* Cu3(SeO3)2Cl2 in P-1: r2SCAN shifted to the HSE06 gap n∞ 1.96, high-frequency relative permittivity 3.86, real part of the complex refractive index at 589 nm 2.04, optical anisotropy Δn in the long-wavelength limit 0.253, birefringence value (Δn) at λ = 589 nm 0.307, reciprocal dispersive power 14